DFT results

Within r2SCAN+rVV10, (V_O + H) near the interface of monolayer WS2 with an overlying amorphous HfO2 film (1.1 Å into the amorphous HfO2 from interface 1) (remark: one site in one model; one charge is only metastable; the passivant doesn't stay bonded at the defect; includes a wider rearrangement of the stack; the same calculation in HSE06 missed its lab check) is found to have an ε(+3/+2) − E_VBM (monolayer WS2) of 3.35 eV.